Crystal	Symmetry	Theory	Remark	E_form [eV per atom]
TiGe2O6	P-31m	WC	-	-2.12
Cd3Zn3S4Te2	P3m1	PET-OMat-S (machine-learned potential)	-	-0.60
BaBi2O4	Cmcm	DFT-PBEsol	-	-1.65
Al2Ni3As	R-3m	DFT-PBEsol	-	-0.37
Sc2Ni2Si	Immm	optB88-vdW	doubtful: it includes the strain energy of another functional's geometry	-0.72
Ti2Ni3	C2/m	DFT-PBEsol	-	-0.39
NaZr2SbTe2	R-3m	BEEF-vdW	-	-0.80
MgPtPdSi	F-43m	SCAN+rVV10	-	-0.75
ScPdP	F-43m	DFT (LDA)	-	-1.13
Nb5Si	Cmmm	RPA@r2SCAN	-	-0.20
YbNi4Zn	F-43m	DFT (r2SCAN)	doubtful	-0.29
HfNb3Ru2N6	P3m1	DFT-PBEsol	-	-0.59
Mg3HgSe2Te2	P3m1	hybrid DFT (HSE06)	-	-0.98
Pb2Hg2Se3Te	P3m1	SevenNet-l3i5 (machine-learned potential)	-	-0.27
Hf2GeAs3	P-4m2	BEEF-vdW	-	-0.65
Ti4C3N	P4/mmm	hybrid DFT (HSE06)	doubtful: it includes the strain energy of another functional's geometry	-1.26